First-principles data

| Crystal | Case | Method | Remark | Relative energy with respect to AbBcA BaAcB stacking [meV per unit cell] | Spacing of the atomic planes bounding the van der Waals gap [angstrom] | Electrostatic potential of the top vacuum region relative to the bottom one [mV] |
|---|---|---|---|---|---|---|
| bilayer of α-In2Se3-type Al2Te3 (fourfold side down) midway between AbBcA BaAcB and AbBcA CbBaC stacking | stacking listed bottom to top, anions in uppercase | r²SCAN+rVV10 | not checked against measurements; rough, as the gap is nearly or fully closed | 18.49 | 3.704 | -2522.2 |
| bilayer of α-In2Se3-type In2Te3 (fourfold side down) with its upper layer shifted 7/12 of the cell's long diagonal from AbBcA AcCbA stacking | sites lettered from the bottom, anions in capitals, AbBcA BaAcB is at 1/3 | r²SCAN+rVV10 | not checked against measurements; rough, as the gap is nearly or fully closed; a layer's own planes slip at some shifts, so it may keep its form only by symmetry | 12.36 | 3.372 | -1855.9 |